Computed values

[PBEsol] WPt7 in Fm-3m: formation energy per atom = -0.08 eV atom⁻¹
[r2SCAN0] carbon dioxide in P42/mnm, under 1.5 GPa pressure: theoretical VBM–CBM gap = 9.60 eV
[r2SCAN] Li8Cu in I4/mmm, (100) biaxial strain, ε = +2%: D_calc = 1.213 g/cm^3, mean NN distance = 2.751 Å
[r2SCAN] Y4SiGeS2 in Cmmm: theoretical VBM–CBM gap = 0.00 eV